Simulation summary

| compound | symmetry | system | functional | remark | result |
|---|---|---|---|---|---|
| Sc<sub>2</sub>TiO<sub>5</sub> | #36 | Hf replacing Sc (site 1 of 2), 1 of 12 replaced | DD-RSH-CAM | doubtful | calculated largest gap near E<sub>F</sub> 3.346 eV |
| Ti4C2SbP | P-6m2 | Pb substituting for Sb, 1 in 4 | r2SCAN meta-GGA | - | a-axis lattice constant 3.206 angstrom; c-axis lattice parameter 12.42 angstrom; ⟨d<sub>NN</sub>⟩ (dopant site, 12-fold coordination) 3.073 angstrom; ΔV/V (per-atom volumes) 0.619 % |
| (100) tetragonal Rh<sub>2</sub>CoSb surface | - | 7.9 Å thick layer | GGA-PBEsol | - | total magnetic moment per atom 0.5 μB/atom |
| LaNiGa | #194 | - | DFT-LDA | - | N(E) within ~0.2 eV of E<sub>F</sub> 0.987 states/eV per atom |
| (010) Sr<sub>2</sub>ZrSnO<sub>6</sub> surface | #14 | 11.5 Å thick layer | HSE06 hybrid DFT | - | calculated band gap E<sub>g</sub> 4.3 eV |
| ordered Cs<sub>0.25</sub>Rb<sub>0.75</sub>BaAs<sub>0.5</sub>Sb<sub>0.5</sub> | #107 | - | vdW-DF3-opt2 | doubtful: it includes the strain energy of another functional's geometry | mixing energy relative to Cs<sub>2</sub>Ba<sub>2</sub>AsSb and Rb<sub>2</sub>Ba<sub>2</sub>AsSb in the P4mm structure 0.605 meV/atom |
| MgYCu2 | Fm-3m | (110) surface, 11.6 Å film | r2SCAN+D3(BJ)+SOC | - | N(E) within ~0.2 eV of E<sub>F</sub> 0.721 states/eV per atom |
| Ti<sub>5</sub>AlSn<sub>2</sub> | #140 | - | r2SCAN meta-GGA | - | calculated band gap E<sub>g</sub> 0.0 eV |